At the DFT-PBEsol level, the Pd3AgCu2 (10-10) surface (#164) (film 9.4 angstroms in thickness) shows a D(E) averaged from about 0.2 eV below to about 0.2 eV above E_F of 0.616 states/eV per atom. According to sX-LDA, RuPtP (#216) has a D(E) averaged from about 0.2 eV below to about 0.2 eV above E_F of 0.277 states/eV per atom and an average Fermi velocity of 10.31 10⁵ m/s. According to TASK, the Mg3Ga2Al (0 1 0) surface (#72) (film 21.3 angstroms in thickness) (remark: doubtful) has a D(E) averaged from about 0.2 eV below to about 0.2 eV above E_F of 0.211 states/eV per atom. At the DFT-r2SCAN level, a (100) film of Sr4Sb2N (about 10 Å thick (on the ordered crystal's own axes)) shows a D(E) averaged from about 0.2 eV below to about 0.2 eV above E_F of 1.031 states/eV per atom. According to r2SCAN+SOC, the hafnium diantimonide (1 0 1) surface (#140) (film 6.8 angstroms in thickness) has a D(E) averaged from about 0.2 eV below to about 0.2 eV above E_F of 0.528 states/eV per atom. At the MS-PBEl level, the Mg2ZnSi (0 1 0) surface (#38) (film 9.7 angstroms in thickness) (remark: doubtful) shows a D(E) averaged from about 0.2 eV below to about 0.2 eV above E_F of 0.316 states/eV per atom. At the DFT-PBEsol level, the NbW2Mo4 (1 0 0) surface (#107) (film 6.3 angstroms in thickness) (remark: doubtful: the cells may differ in a second way, such as a distortion that only some of them made, so their differences needn't come from the stated change) shows a D(E) averaged from about 0.2 eV below to about 0.2 eV above E_F of 1.051 states/eV per atom. At the DFT-r2SCAN level, the HfWTi2O8 (1 0 0) surface (#65) (film 9.9 angstroms in thickness) (remark: doubtful: the cells may differ in a second way, such as a distortion that only some of them made, so their differences needn't come from the stated change) shows a D(E) averaged from about 0.2 eV below to about 0.2 eV above E_F of 0.373 states/eV per atom.